First-principles data

When silicon-vacancy-assisted migration of silicon-site arsenic in 4H-silicon carbide (path: the lowest for long-range travel within one plane, charge -2) is calculated with r²SCAN (remark: a rival form or path lies close; the supercell may bias an open shell's anisotropy; not checked against measurements), the slope of the migration barrier with tensile biaxial strain in the (001) plane is -21 meV/%, the slope of the migration barrier with tensile strain under uniaxial stress along [100] (minimum over orientations) is -42 meV/% and the slope of the migration barrier with tensile strain under uniaxial stress along [100] (maximum over orientations) is 56 meV/%. We ran PBEsol on carbon hopping between interstitial positions in rock salt magnesium oxide (path: the lowest for long-range travel, charge 0) (remark: the supercell may bias an open shell's anisotropy; not checked against measurements) and found that its slope of the migration barrier with tensile biaxial strain in the (001) plane (minimum over orientations) is -175 meV/%, its slope of the migration barrier with tensile biaxial strain in the (001) plane (maximum over orientations) is 70 meV/%, its slope of the migration barrier with tensile strain under uniaxial stress along [110] (minimum over orientations) is -124 meV/% and its slope of the migration barrier with tensile strain under uniaxial stress along [110] (maximum over orientations) is 33 meV/%. When cobalt hopping between interstitial positions in wurtzite zinc oxide (P6₃mc, hexagonal) (path: the lowest for long-range travel within one plane, charge +2) is calculated with DD-r²SCAN (remark: a rival form or path lies close; the supercell may bias an open shell's anisotropy; not checked against measurements), the slope of the migration barrier with tensile biaxial strain in the (001) plane is -9 meV/%, the slope of the migration barrier with tensile strain under uniaxial stress along [100] (minimum over orientations) is -21 meV/% and the slope of the migration barrier with tensile strain under uniaxial stress along [100] (maximum over orientations) is 14 meV/%. When tungsten hopping between interstitial positions in theta-alumina (path: the lowest for long-range travel along one line, charge +2) is calculated with HSE06 (remark: a rival form or path lies close; the supercell may bias an open shell's anisotropy; not checked against measurements), the slope of the migration barrier with tensile biaxial strain in the (001) plane is 3 meV/% and the slope of the migration barrier with tensile strain under uniaxial stress along [100] is -67 meV/%.